Compound & System & Functional & Remark & Quadrupole coupling C_Q of ¹⁷O [MHz] \\
\hline
a-InGaZnO (In:Ga:Zn = 1:1:4) & O atom (bonded to 1 Ga and 3 Zn; 3.10 Å from the defect) at an O vacancy holding one H (charge -1; as H on metal; the missing O was bonded to 1 Ga and 3 Zn; nearest metals Ga at 1.7 Å, Zn at 2.0 Å, Zn at 2.5 Å, Zn at 2.6 Å and Zn at 3.3 Å) & HSE06 on r2SCAN geometries & such values missed their lab check; a learned potential made the glass; it may ionize in a larger cell; metals trap two of the electrons, and in HSE06 such forms are almost never as stable as charge +1; includes a lasting rearrangement of the glass & -2.32 \\